Calculated properties

Within DFT-HSE06, Si self-diffusion along the Σ11 (113)[1-10] symmetric tilt grain boundary in diamond-cubic Si (net charge 0 e) (remark: not checked against measurements; not relaxed in its magnetic state) is found to have a migration activation energy of Si monovacancies along [1-10] of 1.59 eV and a migration activation energy of Si monovacancies along [33-2] of 1.59 eV.